Computed values

CoAu₃Sb₈ (cobalt gold antimonide) (R3̄), (101̄1) surface plane, slab: large | RPBE | adsorption energy of CO by RPBE -1.18 eV
intermetallic Y₂Th₃Sn₃ (P6₃/mcm), (0001) surface plane | DFT-r2SCAN (remark: on (0001), C next to Y, H to Th and Y) | energy of CH4's fragments side by side in r2SCAN -0.95 eV
V2CSb (R-3m) | DFT-r2SCAN | formation energy -0.38 eV/atom
LiInSn2N4 (I-42m) | DFT-HSE06 | formation energy 0.02 eV/atom
intermetallic SrSc₂Os (Cmcm) | DFT-r2SCAN | density 4.99 g/cm³ | cohesive energy 4.77 eV/atom
RaSnO₃ (radium tin oxide) (P6₃/mmc) | r2SCAN+rVV10 | density 8.67 g/cm³ | energy above competing phases 7 meV/atom | cohesive energy 5.20 eV/atom
Ca₅YGe₃ (calcium yttrium germanide) (Cccm) | DFT-r2SCAN | volume 30.0 Å³/atom
CsTa3MoSi8N16 (Pmm2) | DFT-r2SCAN | shear modulus 49 GPa | Young's modulus 125 GPa
K₂Ti₄O₉ (potassium titanium oxide) (P3̄c1) | r2SCAN+rVV10 | formation energy -3.11 eV/atom
Hf₄AsN₄Te (P2/m), (001) surface plane | DFT-r2SCAN | work function 4.57 eV
Nb₂O₅ (niobium oxide) (C2/c), (101) surface plane, on: cation | DFT-r2SCAN | adsorption energy of H2O on a metal or metalloid ion -0.99 eV | adsorption energy of NH3 on a metal or metalloid ion -1.32 eV | adsorption energy of H2O on a metal or metalloid ion less that of NH3 0.33 eV
Ba16GdSc14AlO40 (Pm) | DFT-r2SCAN | formation energy -3.39 eV/atom
ordered Hf₁.₅Zr₀.₅O₃ (Cmm2), (021) surface plane | DFT-r2SCAN | surface energy 1.64 J/m2
CuCd₂(BF₄)₂F₆ (P1̄) | HSEsol | volume 13.3 Å³/atom
arsenopyrite-type RuSbS, (010) surface plane | DFT-r2SCAN | surface energy 1.11 J/m2
Na₂VO₃ (sodium vanadium oxide) (Cmc2₁) | DFT-r2SCAN | shear modulus 25 GPa | Young's modulus 64 GPa